Computed values

According to HSE06, the O 1s core level of 3R-copper gallium oxide has a binding energy relative to the valence band maximum of 528.97 eV.
At the r2SCAN + spin-orbit coupling level, Ag2Ba2TeSF2 (space group No. 99) shows an undoped electrical conductivity over relaxation time at 900 K of 0.00018 ×10¹⁸ per Ω m s.